Simulation summary

DFT (r2SCAN) run on Ca3 F7 (C2/m) finished: width of the fully spin-polarized energy window below the VBM = 0.01 eV, opposite-spin CBM relative to the overall CBM = 6.71 eV
r²SCAN+U run on Co1 Li4 O6 Si1 (C2) finished: width of the fully spin-polarized energy window below the VBM = 0.13 eV, opposite-spin CBM relative to the overall CBM = 0.31 eV
r²SCAN+U run on brannerite-type manganese metavanadate finished: width of the fully spin-polarized energy window below the VBM = 1.71 eV, opposite-spin CBM relative to the overall CBM = 0.19 eV
DFT (r2SCAN) run on Rb4AuO4 (I4/m) finished: width of the fully spin-polarized energy window below the VBM = 0.16 eV, opposite-spin CBM relative to the overall CBM = 2.64 eV
r²SCAN+U run on F6 Li1 Pu1 (R3̄) finished: width of the fully spin-polarized energy window below the VBM = 0.85 eV, opposite-spin CBM relative to the overall CBM = 0.35 eV
r²SCAN+rVV10 run on K4 Se8 U1 Y3 (R3̄m) finished: width of the fully spin-polarized energy window below the VBM = 2.07 eV, opposite-spin CBM relative to the overall CBM = 0.13 eV
r²SCAN+U run on CaMg4V3O12 (Cc) finished: width of the fully spin-polarized energy window below the VBM = 2.21 eV, opposite-spin CBM relative to the overall CBM = 0.02 eV
r²SCAN+U run on NiWO₄ (nickel tungstate) (C2/m) finished: width of the fully spin-polarized energy window below the VBM = 0.21 eV, opposite-spin CBM relative to the overall CBM = 0.28 eV